DFT results

Q: What does B3LYP-D4/C-PCM with 12 explicit outer waters give for [Ca(NO<sub>3</sub>)(OH)(H<sub>2</sub>O)<sub>4</sub>](aq) (octahedral, singlet, ligand bound by 1 O; ligand, in any protonation state: nitrate) (remark: a species may have a lower form)?
A: The avg. d(Ca–O_ligand) is 2.389 Å, the average Ca–OH bond length is 2.280 Å, the average Ca–OH₂ bond length is 2.393 Å, the total number of HBs donated to the outer solvating waters is 7 and the number of hydrogen bonds accepted from outer-sphere water molecules is 5.